{"formula": "(11-20) ScZnAlO₄ surface", "sg": "R3m", "case": "4.9 Å thick film", "xc": "DFT-PBEsol", "calculated band-gap energy [eV]": 2.47}
{"formula": "(001) ordered Sn₀.₂₅Ge₀.₇₅ surface", "sg": "C2/m", "case": "14.3-Å-thick slab passivated with hydrogen", "xc": "DFT-r2SCAN", "calculated band-gap energy [eV]": 0.25}
{"formula": "(11-20) ordered InP₀.₅As₀.₅ surface", "sg": "P3m1", "case": "8.4 Å thick film", "xc": "DFT-PBEsol", "calculated band-gap energy [eV]": 1.29}
{"formula": "ZrTe5", "sg": "Cmcm", "case": "sheet, 2 layers", "xc": "PBE+D3(BJ)", "remark": "doubtful: the gap is so narrow that the bands may be crossed or inverted", "calculated band-gap energy [eV]": 0.06, "lab value": "ZrTe5 (Cmcm): band gap = 0.08 eV (monolayer, 2D topological insulator gap, at surface step edge)"}
{"formula": "GaAlAsSb", "sg": "P3m1", "case": "(11-20) surface, 6.3 Å film", "xc": "PBE+D3", "calculated band-gap energy [eV]": 0.60}
{"formula": "ordered Hf₀.₅Zr₀.₅Cl₄", "sg": "P2", "xc": "PBE0@PBE", "calculated band-gap energy [eV]": 5.99}
{"formula": "PdNi3Ge2Si2", "sg": "Pm", "xc": "DFT (LDA)", "calculated band-gap energy [eV]": 0.00}
{"formula": "LiAgF2", "sg": "Pmn21", "xc": "HSEsol", "calculated band-gap energy [eV]": 2.94}